First-principles data

## amorphous HfO2 with 6.7 F/nm², ligand transfer F* + Al(C2H5)3 → C2H5* + AlF(C2H5)2, which hands C2H5 to a top Hf atom (originally bonded to 5 F and 1 O), 1.19 nm² supercell
RPBE//r2SCAN+rVV10 results
remark: not checked against measurements; one patch of a glass that a learned potential made; the surface is metastable, as it has a lower form
energy of the most stable bound state found, relative to the separated reactants: -0.51 eV
reaction energy from the strongest-bound state located to the separated products: 0.78 eV